Computed values

Ba3YPtRuO9 (C2/m) (at 600 K) was studied in DFT (r2SCAN), where its phonon thermal conductivity (κ$_{ph}$) equals 1.2 W/m·K, its lattice thermal conductivity without isotope scattering equals 1.2 W/m·K, its phonon thermal conductivity for a grain size of 100 nm equals 1.1 W/m·K, its lattice thermal diffusivity (D$_{lat}$) equals 0.45 mm²/s, its heat capacity at constant volume (C$_v$) equals 2.64 MJ/(m³ K) and its anharmonic phonon line width in % of frequency (heat-capacity-weighted average) equals 5.2.
Y$_2$HfS$_5$ (Pnma, No. 62) (at a temperature of 300 K) was studied in DFT (r2SCAN), where its phonon thermal conductivity (κ$_{ph}$) equals 3.3 W/m·K, its lattice thermal conductivity without isotope scattering equals 3.4 W/m·K, its phonon thermal conductivity for a grain size of 100 nm equals 2.3 W/m·K, its lattice thermal diffusivity (D$_{lat}$) equals 1.8 mm²/s, its heat capacity at constant volume (C$_v$) equals 1.87 MJ/(m³ K) and its anharmonic phonon line width in % of frequency (heat-capacity-weighted average) equals 1.7.
Within DFT (r2SCAN), SrCuP$_2$O$_7$ (P2$_1$/c, No. 14) (at a temperature of 600 K) is found to have a lattice thermal conductivity (κ$_l$) along [100] of 1.2 W/m·K, a b-direction phonon thermal conductivity k$_{ph}$ of 1.8 W/m·K and a lattice thermal conductivity along the c axis of 1.6 W/m·K.
MgAlCrO$_4$ (Imma, No. 74) (at a temperature of 600 K) was studied in r2SCAN+U, where its phonon thermal conductivity (κ$_{ph}$) equals 17 W/m·K, its lattice thermal conductivity without isotope scattering equals 18 W/m·K, its phonon thermal conductivity for a grain size of 100 nm equals 11 W/m·K, its lattice thermal diffusivity (D$_{lat}$) equals 4.6 mm²/s, its heat capacity at constant volume (C$_v$) equals 3.76 MJ/(m³ K) and its anharmonic phonon line width in % of frequency (heat-capacity-weighted average) equals 1.4.
Within DFT (r2SCAN), CaMnSn (P4/nmm, No. 129) (at a temperature of 600 K) is found to have a lattice thermal conductivity (κ$_l$) along [100] of 2.4 W/m·K, a b-direction phonon thermal conductivity k$_{ph}$ of 2.4 W/m·K and a lattice thermal conductivity along the c axis of 1.6 W/m·K.
ZnCrN$_2$ (Pna2$_1$, No. 33) (at a temperature of 600 K) was studied in DFT (r2SCAN), where its lattice thermal conductivity (κ$_l$) along [100] equals 13 W/m·K, its b-direction phonon thermal conductivity k$_{ph}$ equals 14 W/m·K and its lattice thermal conductivity along the c axis equals 13 W/m·K.
Ba$_2$V(BO$_3$)$_2$ (C2/m, No. 12) (at a temperature of 300 K) was studied in r2SCAN+U, where its phonon thermal conductivity (κ$_{ph}$) equals 3.0 W/m·K, its lattice thermal conductivity without isotope scattering equals 3.0 W/m·K, its phonon thermal conductivity for a grain size of 100 nm equals 2.4 W/m·K, its lattice thermal diffusivity (D$_{lat}$) equals 1.3 mm²/s, its heat capacity at constant volume (C$_v$) equals 2.26 MJ/(m³ K) and its anharmonic phonon line width in % of frequency (heat-capacity-weighted average) equals 2.7.
Within r2SCAN+U, Ni$_3$O$_4$ (Cmmm, No. 65) (at a temperature of 300 K) is found to have a lattice thermal conductivity (κ$_l$) along [100] of 17 W/m·K, a b-direction phonon thermal conductivity k$_{ph}$ of 18 W/m·K and a lattice thermal conductivity along the c axis of 36 W/m·K.